Simulation summary

one Ag atom on a free-standing 1H-WSe2 sheet with an isolated W vacancy was studied in r²SCAN+rVV10 (remark: not checked against measurements; leaving the opening costs more), where its barrier to pass through the sheet from its deepest site equals 0.06 eV.
Within harmonic transition-state theory on RPBE//rev-vdW-DF2, CH2NCH2* → CH2NCH* + H* on Al/Cu-terminated η2-CuAl(001) (axes b < c < a) (remark: only an estimate, as no saddle converged) is found to have a log10 of the forward rate constant in s⁻¹ (200 °C) of 3.2, a log10 of the forward rate constant in s⁻¹ (300 °C) of 5.0, a log10 of the forward rate constant in s⁻¹ (400 °C) of 6.2 and a log10 of the backward rate constant in s⁻¹ (300 °C, per site at unit coverages) of 8.7.